Calculations on a Fm-3m CaF2(110)/F-43m AlSb(110) stack with r2SCAN+rVV10 with HSE06 band edges yield an Ev(CaF2) - Ev(AlSb) of -5.69 eV and an Ec(CaF2) - Ec(AlSb) of 2.25 eV.

Calculations on a P42/mnm ZnF2(100)/I41/amd TiO2(101) stack with r2SCAN+rVV10 with HSE06 band edges yield an Ev(ZnF2) - Ev(TiO2) of -1.58 eV and an Ec(ZnF2) - Ec(TiO2) of 0.985 eV.

Calculations on a P3221 SiO2(10-10)/P21 Te2O5(001) stack with r2SCAN+rVV10 with HSE06 band edges yield an Ev(SiO2) - Ev(Te2O5) of -1.16 eV and an Ec(SiO2) - Ec(Te2O5) of 3.37 eV.

With r2SCAN+rVV10 with HSE06 band edges, we obtain for an I41/a BaMoO4(001)/P42/nmc HfO2(001) stack an Ev(BaMoO4) - Ev(HfO2) of -0.359 eV and an Ec(BaMoO4) - Ec(HfO2) of -1.14 eV.

With r2SCAN+rVV10 with HSE06 band edges, we obtain for a P63mc BeO(10-10)/P-3m1 BaMg2As2(0001) stack an Ev(BeO) - Ev(BaMg2As2) of -4.26 eV and an Ec(BeO) - Ec(BaMg2As2) of 3.76 eV.

Calculations on a P4/nmm LaOBr(001)/P4/nmm TmOI(001) stack, lattice match 2 with r2SCAN+rVV10 with HSE06 band edges (remark: 4f levels left out) yield an Ev(LaOBr) - Ev(TmOI) of -1.18 eV and an Ec(LaOBr) - Ec(TmOI) of -0.166 eV.

Calculations on F-43m InSb(110) on Pnma PbBr2(101), fit 2 with r2SCAN+rVV10 with HSE06 band edges yield an Ev(InSb) - Ev(PbBr2) of 2.83 eV and an Ec(InSb) - Ec(PbBr2) of -0.599 eV.

Calculations on a Fm-3m CaO(100)/Pnma ScAlO3(100) stack with r2SCAN+rVV10 with HSE06 band edges yield an Ev(CaO) - Ev(ScAlO3) of 1.11 eV and an Ec(CaO) - Ec(ScAlO3) of -0.116 eV.

With r2SCAN+rVV10 with HSE06 band edges, we obtain for an I-42d CuGaSe2(110)/F-43m GaP(110) stack an Ev(CuGaSe2) - Ev(GaP) of 0.156 eV and an Ec(CuGaSe2) - Ec(GaP) of -0.693 eV.

Calculations on a Pm-3m CsBr(110)/R3m CsGeI3(11-20) stack with r2SCAN+rVV10 with HSE06 band edges yield an Ev(CsBr) - Ev(CsGeI3) of -0.868 eV and an Ec(CsBr) - Ec(CsGeI3) of 3.63 eV.

With r2SCAN+rVV10 with HSE06 band edges, we obtain for a Cmce KO(111)/Immm RbO(011) stack an Ev(KO) - Ev(RbO) of -0.335 eV and an Ec(KO) - Ec(RbO) of 0.403 eV.

With r2SCAN+rVV10 with HSE06 band edges, we obtain for an I4/mmm CsAuCl3(112)/Cmcm CaPtO3(110) stack an Ev(CsAuCl3) - Ev(CaPtO3) of 0.238 eV and an Ec(CsAuCl3) - Ec(CaPtO3) of -2.03 eV.

With r2SCAN+rVV10 with HSE06 band edges, we obtain for a F-43m InAs(110)/Pnnm RuSb2(010) stack an Ev(InAs) - Ev(RuSb2) of 0.170 eV and an Ec(InAs) - Ec(RuSb2) of -0.0610 eV.

With r2SCAN+rVV10 with HSE06 band edges, we obtain for Fm-3m BaS(100) on Fm-3m KCl(100), fit 2 an Ev(BaS) - Ev(KCl) of 2.26 eV and an Ec(BaS) - Ec(KCl) of -1.27 eV.

Calculations on a Fm-3m LiF(100)/P4/nmm BiOCl(001) stack with r2SCAN+rVV10 with HSE06 band edges yield an Ev(LiF) - Ev(BiOCl) of -1.03 eV and an Ec(LiF) - Ec(BiOCl) of 7.45 eV.

With r2SCAN+rVV10 with HSE06 band edges, we obtain for a P21/m V2O5(001)/R-3 SbI3(0001) stack an Ev(V2O5) - Ev(SbI3) of -2.32 eV and an Ec(V2O5) - Ec(SbI3) of -1.68 eV.

With r2SCAN+rVV10 with HSE06 band edges, we obtain for a Fm-3m RbF(100)/P-421m BaTe3(100) stack, lattice match 2 an Ev(RbF) - Ev(BaTe3) of -1.96 eV and an Ec(RbF) - Ec(BaTe3) of 4.39 eV.

Calculations on Fm-3m NaF(100) on I4/mmm Na2HgO2(001), fit 2 with r2SCAN+rVV10 with HSE06 band edges yield an Ev(NaF) - Ev(Na2HgO2) of -2.97 eV and an Ec(NaF) - Ec(Na2HgO2) of 3.08 eV.

Calculations on a Fm-3m NaCl(110)/Pnma LaAsTe(001) stack with r2SCAN+rVV10 with HSE06 band edges yield an Ev(NaCl) - Ev(LaAsTe) of -4.29 eV and an Ec(NaCl) - Ec(LaAsTe) of 1.94 eV.

Calculations on a Fm-3m CaF2(111)/P63mc CuI(11-20) stack with r2SCAN+rVV10 with HSE06 band edges yield an Ev(CaF2) - Ev(CuI) of -4.85 eV and an Ec(CaF2) - Ec(CuI) of 2.05 eV.

Calculations on a P63mc GaN(10-10)/Fm-3m ZrO2(111) stack with r2SCAN+rVV10 with HSE06 band edges yield an Ev(GaN) - Ev(ZrO2) of 1.54 eV and an Ec(GaN) - Ec(ZrO2) of -0.255 eV. In the lab, the interface of GaN with ZrO2 shows a valence band offset of 1 eV (GaN's edge is the higher, film, ZrO2 by atomic layer deposition, XPS) and a conduction band offset of 1.2 eV (ZrO2's edge is the higher, film, ZrO2 by atomic layer deposition, XPS).

With r2SCAN+rVV10 with HSE06 band edges, we obtain for a Fm-3m LiCl(100)/Fm-3m BaSe(100) stack an Ev(LiCl) - Ev(BaSe) of -2.31 eV and an Ec(LiCl) - Ec(BaSe) of 2.92 eV.

Calculations on a F-43m CdSe(110)/I-42d AgGaS2(101) stack with r2SCAN+rVV10 with HSE06 band edges yield an Ev(CdSe) - Ev(AgGaS2) of 0.120 eV and an Ec(CdSe) - Ec(AgGaS2) of -0.761 eV.

Calculations on an I4/mmm Rb2HgO2(001)/P21/c ZrO2(111) stack with r2SCAN+rVV10 with HSE06 band edges yield an Ev(Rb2HgO2) - Ev(ZrO2) of 3.84 eV and an Ec(Rb2HgO2) - Ec(ZrO2) of 2.03 eV.

Calculations on a P63mc ZnO(10-10)/Pbcn BiVO4(010) stack with r2SCAN+rVV10 with HSE06 band edges yield an Ev(ZnO) - Ev(BiVO4) of 1.01 eV and an Ec(ZnO) - Ec(BiVO4) of -0.0171 eV.

With r2SCAN+rVV10 with HSE06 band edges, we obtain for Pna21 CdP2(100) on Cmcm Ta3N5(110) an Ev(CdP2) - Ev(Ta3N5) of 1.08 eV and an Ec(CdP2) - Ec(Ta3N5) of 0.962 eV.

With r2SCAN+rVV10 with HSE06 band edges, we obtain for a R-3m NaYS2(0001)/R-3m RbLuSe2(0001) stack an Ev(NaYS2) - Ev(RbLuSe2) of -1.08 eV and an Ec(NaYS2) - Ec(RbLuSe2) of -0.552 eV.

With r2SCAN+rVV10 with HSE06 band edges, we obtain for Pca21 HfO2(210) on R-3m RbHoSe2(10-14) (remark: 4f levels left out) an Ev(HfO2) - Ev(RbHoSe2) of -2.53 eV and an Ec(HfO2) - Ec(RbHoSe2) of 0.942 eV.

Calculations on I4mm Pb2ZrTiO6(110) [perovskite (100)] on Pm-3m BaSnO3(100) with r2SCAN+rVV10 with HSE06 band edges yield an Ev(Pb2ZrTiO6) - Ev(BaSnO3) of 0.912 eV.

Calculations on a P-3m1 Mg3Sb2(10-11)/R-3m GaGeTe(0001) stack with r2SCAN+rVV10 with HSE06 band edges yield an Ev(Mg3Sb2) - Ev(GaGeTe) of 0.796 eV and an Ec(Mg3Sb2) - Ec(GaGeTe) of 0.510 eV.

With r2SCAN+rVV10 with HSE06 band edges, we obtain for a R3m GeTe(11-20)/Fm-3m CaF2(111) stack an Ev(GeTe) - Ev(CaF2) of 5.53 eV and an Ec(GeTe) - Ec(CaF2) of -3.26 eV.

With r2SCAN+rVV10 with HSE06 band edges, we obtain for a Fm-3m LiBr(110)/F-43m GaP(110) stack, lattice match 2 an Ev(LiBr) - Ev(GaP) of -2.41 eV and an Ec(LiBr) - Ec(GaP) of 1.51 eV.